First-principles data

a free-standing (-111) slab of monoclinic (P21/c) ZrO$_{2}$ with 5 cation layers (H$_{2}$O adsorbed on both faces, 3 per 44 Å² on each) was studied in one-shot HSE06 on r2SCAN+rVV10 orbitals and geometries (remark: not checked against measurements; sensitive to the arrangement of H; the k-mesh can miss a band edge), where its ionization energy averaged over both surfaces equals 6.96 eV, its electron affinity averaged over both surfaces equals 1.56 eV and its calculated electronic band gap (counting any surface states) equals 5.41 eV.
an isolated slab with 3 metal-atom layers built from bulk non-polar Pbcn HfO$_{2}$ in the (111) orientation (orientation given in the axes of a 4.9 × 5.7 × 5.2 Å cell, both faces clean) was studied in r2SCAN+rVV10 (remark: the same calculation in HSE06 missed its lab check; it may have no barrier to the lower form; only metastable; the k-mesh can miss a band edge), where its IE from the bulk valence band edge (two-face mean) equals 7.85 eV.